At the PET-OMat-S (machine-learned potential) level, tetragonal NiBiNO in P4/nmm, tetragonal (at a pressure of 6 GPa) (remark: doubtful: it relaxed to a cell whose proportions differ from the given one's by over 8%) shows a mean atomic volume of 13.7 Å³ per atom.

According to SevenNet-l3i5 (machine-learned potential), monoclinic Mo2Cr3C2 in C2/m, monoclinic (-1.2% strain applied along the [100] axis) has a mean atomic volume of 10.5 Å³ per atom.

At the PBEsol level, orthorhombic ordered Ga0.625Al0.375Bi in Amm2, orthorhombic shows a mean atomic volume of 31.8 Å³ per atom.

According to PET-OMat-S (machine-learned potential), trigonal Ti3Ta2AlC2 in P3m1, trigonal has a mean atomic volume of 14.5 Å³ per atom.

At the PBEsol level, monoclinic Cr3WB4 in Pc, monoclinic (biaxial ε∥ = +2.4%, (001) plane) shows a mean atomic volume of 9.0 Å³ per atom.

At the r²SCAN level, monoclinic HgZnSSe in Cm, monoclinic shows a mean atomic volume of 24.3 Å³ per atom.

At the PET-OMat-S (machine-learned potential) level, tetragonal Mn3Pd4In in I4/mmm, tetragonal (remark: not the ground state) shows a mean atomic volume of 15.8 Å³ per atom.

According to r²SCAN, orthorhombic HgZnSn2Sb4 in Ama2, orthorhombic has a mean atomic volume of 33.4 Å³ per atom.